Computed values

LAK on r²SCAN geometries gives an O atom (neighbours Ga at 1.77 Å (which has 4 O), Ga at 1.79 Å (4 O); 2.09 Å from the defect) at an O vacancy (charge +2; the missing O was bonded to 3 Ga; nearest metals Ga at 1.6 Å, Ga at 2.2 Å, Ga at 2.6 Å, Ga at 3.3 Å and Ga at 3.4 Å) in a-GaZnO (Ga:Zn = 5:1) (remark: such values missed their lab check; a learned potential made the glass; includes a lasting rearrangement of the glass) a C_Q (e²qQ/h) of ¹⁷O of -4.83 MHz and a quadrupolar asymmetry of 0.75.
rev-vdW-DF2//r²SCAN+rVV10 predicts that the reaction AsH3(g) → AsH2* + H* (dissociative adsorption) at two top atoms that face each other across a trough (bare Si and bare Si) on otherwise H-covered Si(110) (1.25 nm² cell) (remark: not checked against measurements) has a binding energy before reaction (negative if bound) of -0.25 eV and an energy of reaction, from isolated reactants to product of -2.61 eV.
rev-vdW-DF2 predicts that the reaction Rh(hfac)(CO)2* → Rh(CF3C(O)CC(CF3)O)(CO)2* + H* on Rh(211) precovered with 5.6 CH3 per nm² (1.78 nm² cell, hfac: hexafluoroacetylacetonate) has a d(C–H) at the transition state for the bond being cleaved of 1.66 angstrom, a magnitude of the imaginary frequency at the transition state in the rigid-slab approximation of 767 cm^-1, a q_Bader(ads) at the TS of -1.23 e and a change in forward activation energy on including zero-point energy of -0.15 eV.
DFT-PBEsol predicts that the band of the bend of OH bonded to Si (mixed with the Si-O stretch of OH bonded to Si; the lower in wavenumber of 2 such; one mode per cell) at the reacting site before the step Hf-O-H* + AlMe3 → Hf-O-AlMe2* + CH4 (earlier: HfCl4 binds at O-H and loses Cl as HCl, then H2O replaces the grafted group's Cl with OH, releasing HCl (three times)) on OH-terminated α-cristobalite SiO2(101) with 4.9 single Si-OH groups per nm² (1.6 nm² cell) (remark: not checked against measurements) has an infrared intensity per cell for polarization perpendicular to the surface of 5.3 km/mol.
r²SCAN+rVV10 predicts that isolated Pd(ads) at step B (triangular microfacet) of Pt(111) (remark: this method missed its lab check on barriers; the slab's magnetism may be an artefact) has an E_d on the upper terrace (hop mechanism) of 0.213 eV, a barrier to adatom hopping along the ascending step edge, on the lower terrace side of 0.486 eV, an activation energy for hopping down over the step edge, starting at the upper edge of 0.657 eV, a Schwoebel barrier for hopping over the step edge (descent saddle less terrace saddle) of 0.367 eV, an exchange barrier for interlayer transport down the step, measured from the upper-edge site of 0.822 eV and an ES barrier for descent by exchange, E_saddle(step) − E_saddle(terrace) of 0.531 eV.
DFT-HSE06 gives interstitial Na in Al2SbAs (space group P-4m2) (an ordered alloy) (remark: a lower state may be missing; this method missed its lab check) a highest stable charge state of 1 e and a lowest stable defect charge state of 0.00 e.
r²SCAN+rVV10 predicts that a shorted capacitor of wurtzite Al0.67Sc0.33N (0001) between Mo(110) electrodes (8 cation planes thick, ordered alloy with zigzag chains of the rarer cation, bcc Mo strained to fit the film, abrupt single-domain model, with Sc in place of all the outermost cations at its top interface, polarized away from the top interface) (remark: not checked against measurements; carriers spilled into the film in r2SCAN+rVV10, so barriers and fields reflect a pinned band edge, not the interface) has a normal component of the electric field within the film (negative if directed against the polarisation) of 11.9 MV/cm.
PBEsol on r²SCAN geometries gives the recoil ejection of O from the surface of initially bare cubic TaN(100), then modified (added O: 1.3 per nm²) (kick along the outward normal to the O atom, which has 1 O-Ta bond to the surface and is outermost, 0.77 nm² cell at 0 K) (remark: not checked against measurements) a vertical dissociation energy for removing a neutral oxygen atom at fixed geometry of 9.29 eV.
ωB97X-D3(BJ) gives the gas-phase abstraction Ni(EtCp)2 + CH3 → Ni(cyclo[C(CHCH3)CHCHCHCH])(EtCp) + CH4 an internuclear separation of the reacting C–H bond in the first reactant of 1.10 angstrom, a Mayer's bond order for the reacting carbon-hydrogen bond in the first-listed reactant of 0.94, a Hirshfeld charge of Ni in the first reactant of 0.22 e and a Hirshfeld partial charge on C at the reaction center of the first reactant of -0.07 e.
RPBE on rescaled rev-vdW-DF2 geometries predicts that Sc in place of one Si atom 0.4 Å below the Sc-terminated ScSi(010) surface (axes c < a < b) (remark: the same calculation in rev-vdW-DF2 missed its lab check on pure metals; run without spin, though it may be magnetic; reference state: run without spin, though it may be magnetic) has a segregation energy E_seg with respect to the same type of site at a depth of 5.4 Å (negative if this site is favoured) of -0.56 eV.
r²SCAN+rVV10 gives polar Pca2₁ ZrO2 containing Nd on 6.25% of cation sites together with compensating O-site vacancies on 1.56% of O sites ((111) film at -2% biaxial strain, one quasi-random Zr30Nd2O63 cell, single domain, axis 1 the long one and 3 along the polarization as counted from fluorite) (remark: not checked against measurements; functionals disagree widely) an out-of-plane d33,f of a substrate-clamped film of -5.37 pm/V.
DFT-HSE06 predicts that the Ga_Si defect near the interface of SiO2 with the polar faces of Al0.25Ga0.75N (1.2 Å into the amorphous SiO2 from interface 2, the N face, (000-1), of Al0.25Ga0.75N against SiO2, at a site bonded to 1 N + 3 O) (remark: one site in one model; includes a wider rearrangement of the stack; involves a charge at which the stack's own anions bond to each other; this method missed its lab check; includes rebonding) has a mass-weighted displacement ΔQ between charge states +1 and -1 of 13.3 amu^½ Å.
LAK on r²SCAN geometries gives an In atom (bonded to 5 O and 1 H; to 6 O without the defect; 1.96 Å from the defect) at an O vacancy holding two H (charge 0; as two H on metals; the missing O was bonded to 3 In and 1 Zn; nearest metals In at 2.0 Å, In at 2.1 Å, Zn at 2.5 Å, In at 2.6 Å and Zn at 3.2 Å) in amorphous In-Ga-Zn-O (In:Ga:Zn = 2:1:3) (remark: such values missed their lab check, which had only other elements; a learned potential made the glass) a ¹¹⁵In quadrupolar coupling constant C_Q of 100 MHz.
PBEsol ΔSCF on r²SCAN+rVV10 geometries predicts that a C atom (in C2H6NZr; bonded to 3 H and N; one of 2 alike) of the adsorbed product of the step O-H* + (O)2Zr(NMe2)2* → (O)3Zr(NMe2)* + HNMe2 (earlier: Zr(NMe2)4 binds at O-H and loses NMe2 as HNMe2, then the grafted group loses NMe2 as HNMe2 to another O-H) on surface-hydroxylated m-ZrO2(-111) (4.5 OH_br/nm²) (coverage 0.75 per nm²) (remark: its lab check passed, but had no case like this; the product may have lower forms) has a C 1s core-level binding energy (CLBE, from the surface's pre-adsorption vacuum level, aligned to one measured peak) of 290.02 eV.
r²SCAN+rVV10 gives zinc blende Al0.67Sc0.33N with Si on 2.08% of the cation sites and C on 2.08% of the anion sites (stress-free, one quasi-random Al31Sc16SiCN47 cell) a cell volume normalized per cation site of 23.25 Å³.
RPBE on r²SCAN geometries predicts that an excess Li atom in non-crystalline Ta50N32O18 (relaxed from the largest voids, mean over sites) (remark: not checked against measurements; a learned potential made the glass; the glass settled further at some sites) has a solution energy with respect to elemental bulk Li of -1.08 eV.